Calculated properties

r²SCAN-D4//ωB97X-D3(BJ) run on formation of RhH(CH2CHCH2)(GeH3)(CO)2 from Rh(CH2CHCH2)(CO)2 and GeH4 by gas-phase oxidative addition (remark: the same calculation in ωB97M-V missed its lab check on transition metals' reaction enthalpies; a species has a lower, rearranged form) finished: reaction enthalpy at 298 K = -25.4 kJ/mol
r²SCAN-D4//ωB97X-D3(BJ) run on abstraction reaction Cl + Ir(Me-amd)(CO)2 → HCl + Ir(CH3NC(CH2)NCH3)(CO)2 (gas phase), Me-amd: N,N'-dimethylacetamidinate (remark: the same calculation in ωB97M-V missed its lab check on transition metals' reaction enthalpies) finished: reaction enthalpy at 298 K = -53.3 kJ/mol
r²SCAN-D4//ωB97X-D3(BJ) run on homogeneous gas reaction in which ZnCl2 and SiH2I2 swap ligands to yield ZnClI and SiH2ClI (remark: not checked against measurements) finished: reaction enthalpy at 298 K = -36.6 kJ/mol
PBE0-D3(BJ)//ωB97X-D3(BJ) run on gas-phase addition WO2Cl2 + SiH3N(CH3)2 → WO(N(CH3)2)(SiH3O)Cl2 (remark: not checked against measurements) finished: reaction enthalpy at 298 K = -109.2 kJ/mol
PW6B95-D3(BJ)//ωB97X-D3(BJ) run on gas-phase conversion of WBr5 to WBr4I via protonolysis by HI with release of HBr (remark: the same calculation in ωB97M-V missed its lab check on transition metals' reaction enthalpies; strong spin-orbit coupling is left out) finished: reaction enthalpy at 298 K = -2.1 kJ/mol
CCSD(T)//ωB97X-D3(BJ) run on gas-phase conversion of SnCl4 to SnBrCl3 via protonolysis by HBr with release of HCl finished: reaction enthalpy at 298 K = -14.8 kJ/mol
CCSD(T)//ωB97X-D3(BJ) run on reaction of RuCl4 with SiH2Cl2 to form Ru(SiHCl2)Cl3 and HCl in the gas phase (remark: not checked against measurements; a ground state's spin is unsure) finished: reaction enthalpy at 298 K = -56.1 kJ/mol
PBE0-D3(BJ)//ωB97X-D3(BJ) run on gas-phase protolysis of Ni(acac)2 by HCOOH to Ni(HCOO)(acac) + Hacac, Hacac: acetylacetone (enol), acac: acetylacetonate (remark: the same calculation in ωB97M-V missed its lab check on transition metals' reaction enthalpies; a ground state's spin is unsure) finished: reaction enthalpy at 298 K = 30.1 kJ/mol
r²SCAN-D4//ωB97X-D3(BJ) run on gas-phase conversion of SiHCl3 to SiCl3OC(CH3)(O) via protonolysis by CH3C(O)OH with release of H2 finished: reaction enthalpy at 298 K = -81.9 kJ/mol
ωB97M-V//ωB97X-D3(BJ) run on the gas-phase insertion SiH2Cl2 + GeH2 → GeH3SiHCl2 finished: reaction enthalpy at 298 K = -165.4 kJ/mol, Gibbs energy of reaction at 100 °C and 1 bar = -111.3 kJ/mol, Gibbs energy of reaction at 200 °C and 1 bar = -96.5 kJ/mol, Gibbs energy of reaction at 300 °C and 1 bar = -81.8 kJ/mol, Gibbs energy of reaction at 400 °C and 1 bar = -67.2 kJ/mol
PBE0-D3(BJ)//ωB97X-D3(BJ) run on the gas-phase oxidative addition RhCl3 + N2H4 → Rh(NH2)2Cl3 (remark: the same calculation in ωB97M-V missed its lab check on transition metals' reaction enthalpies; a ground state's spin is unsure) finished: reaction enthalpy at 298 K = -154.9 kJ/mol
r²SCAN-D4//ωB97X-D3(BJ) run on the gas-phase insertion GeCl4 + GeH2 → GeH2ClGeCl3 finished: reaction enthalpy at 298 K = -215.3 kJ/mol
CCSD(T)//ωB97X-D3(BJ) run on the gas-phase protolysis AlF3 + HBr → AlBrF2 + HF finished: reaction enthalpy at 298 K = 27.8 kJ/mol
r²SCAN-D4//ωB97X-D3(BJ) run on homogeneous gas reaction in which Co(CH2CHCH2)(CO)3 and TiCl4 swap ligands to yield CoCl(CO)3 and Ti(CH2CHCH2)Cl3 (remark: not checked against measurements) finished: reaction enthalpy at 298 K = 125.9 kJ/mol
PW6B95-D3(BJ)//ωB97X-D3(BJ) run on gas-phase reaction Sc(N(CH3)2)3 + O → Sc(CH3NCH2)(N(CH3)2)2 + OH (remark: the same calculation in ωB97M-V missed its lab check on transition metals' reaction enthalpies) finished: reaction enthalpy at 298 K = -94.8 kJ/mol
r²SCAN-D4//ωB97X-D3(BJ) run on gas-phase protolysis Cu(dmap)2 + HN(CH3)2 → Cu(N(CH3)2)(dmap) + Hdmap, Hdmap: 1-dimethylamino-2-propanol, dmap: 1-dimethylamino-2-propoxide (remark: the same calculation in ωB97M-V missed its lab check on transition metals' reaction enthalpies) finished: reaction enthalpy at 298 K = 84.0 kJ/mol
CCSD(T)//ωB97X-D3(BJ) run on homogeneous gas reaction in which B(CH3)3 and SiCl(CH3)3 swap ligands to yield BCl(CH3)2 and Si(CH3)4 (remark: not checked against measurements) finished: reaction enthalpy at 298 K = 14.3 kJ/mol
ωB97M-V//ωB97X-D3(BJ) run on gas-phase abstraction Ru(acac)2(CO)2 + OH → Ru(CH3C(O)CHC(CH2)O)(acac)(CO)2 + H2O, acac: acetylacetonate (remark: this method missed its lab check on transition metals' reaction enthalpies) finished: reaction enthalpy at 298 K = -93.3 kJ/mol, Gibbs energy of reaction at 100 °C and 1 bar = -96.3 kJ/mol, Gibbs energy of reaction at 200 °C and 1 bar = -97.4 kJ/mol, Gibbs energy of reaction at 300 °C and 1 bar = -98.7 kJ/mol, Gibbs energy of reaction at 400 °C and 1 bar = -100.0 kJ/mol
ωB97M-V//ωB97X-D3(BJ) run on gas-phase conversion of MoCl4 to Mo(CH3CH2O)Cl3 via protonolysis by CH3CH2OH with release of HCl (remark: this method missed its lab check on transition metals' reaction enthalpies) finished: reaction enthalpy at 298 K = 4.4 kJ/mol, Gibbs energy of reaction at 100 °C and 1 bar = 6.0 kJ/mol, Gibbs energy of reaction at 200 °C and 1 bar = 7.0 kJ/mol, Gibbs energy of reaction at 300 °C and 1 bar = 8.0 kJ/mol, Gibbs energy of reaction at 400 °C and 1 bar = 8.9 kJ/mol
ωB97M-V//ωB97X-D3(BJ) run on gas-phase oxidative addition Ru(Me-amd)2(CO) + SiH2Cl2 → RuH(Me-amd)2(SiHCl2)(CO), Me-amd: N,N'-dimethylacetamidinate (remark: this method missed its lab check on transition metals' reaction enthalpies; the bond is only partly broken in the product) finished: reaction enthalpy at 298 K = -137.0 kJ/mol, Gibbs energy of reaction at 100 °C and 1 bar = -61.3 kJ/mol, Gibbs energy of reaction at 200 °C and 1 bar = -41.2 kJ/mol, Gibbs energy of reaction at 300 °C and 1 bar = -21.4 kJ/mol, Gibbs energy of reaction at 400 °C and 1 bar = -1.8 kJ/mol
PBE0-D3(BJ)//ωB97X-D3(BJ) run on formation of Ru(CH2CHCH2)2(SiH3)2 from Ru(CH2CHCH2)2 and Si2H6 by gas-phase oxidative addition (remark: the same calculation in ωB97M-V missed its lab check on transition metals' reaction enthalpies) finished: reaction enthalpy at 298 K = -203.2 kJ/mol
PBE0-D3(BJ)//ωB97X-D3(BJ) run on gas-phase ligand exchange Ir(cod)Cp + Al(CH3)3 → Ir(CH3)(cod) + Al(CH3)2Cp, cod: 1,5-cyclooctadiene (remark: not checked against measurements) finished: reaction enthalpy at 298 K = 169.1 kJ/mol
r²SCAN-D4//ωB97X-D3(BJ) run on gas-phase ligand exchange Co(Me-amd)2 + Al(CH3)3 → Co(Me-amd)(CH3) + Al(Me-amd)(CH3)2, Me-amd: N,N'-dimethylacetamidinate (remark: not checked against measurements) finished: reaction enthalpy at 298 K = -34.1 kJ/mol
PBE0-D3(BJ)//ωB97X-D3(BJ) run on gas-phase conversion of SiH2I2 to SiH2IOCH(CH3)2 via protonolysis by CH3CH(CH3)OH with release of HI finished: reaction enthalpy at 298 K = -19.8 kJ/mol